Formula, Symmetry, Case, Method, Remark, Formation energy [eV]
Pb7S3SeTe3, "Cm, no. 8", "neutral Pb vacancy (V_Pb) (site 6 of 7), 42-atom supercell, referenced to the pure elements", r²SCAN+rVV10, doubtful: it includes the strain energy of another functional's geometry, 2.58
W3MoGe2Si6, "C2/m, no. 12", "neutral antisite W on the Ge sublattice (W_Ge), 36-atom supercell, referenced to the pure elements", MACE-MPA-0 (machine-learned potential), -, 1.67
RbLiWO4, I-4, "neutral O vacancy, 28-atom cell, from the pure elements", r²SCAN+rVV10, -, 5.23
K4Ta3BiO12, "Im-3m, no. 229", "neutral Ne in an interstitial position (Ne_i), 40-atom supercell, referenced to the pure elements", AM05, doubtful: it includes the strain energy of another functional's geometry, 3.19
MgRu4FeGa2, "P4/mmm, no. 123", "neutral antisite Mg on the Ga sublattice (Mg_Ga) (8-fold site), 32-atom supercell, referenced to the pure elements", DFT-PBEsol, not the ground state, 1.49
TiGe3O8, "P2/m, no. 10", "neutral Ge vacancy (V_Ge) (site 1 of 2), 48-atom supercell, referenced to the pure elements", DFT-r2SCAN, -, 11.91
Al6P3As2Sb, "Cm, no. 8", "neutral Al vacancy (V_Al) (site 1 of 6), 36-atom supercell, referenced to the pure elements", SevenNet-0 (machine-learned potential), -, 2.47
Ta3MoZn8, P3m1, "neutral Zn vacancy (site 4 of 4), 36-atom cell, from the pure elements", BEEF-vdW, doubtful: it includes the strain energy of another functional's geometry, 1.34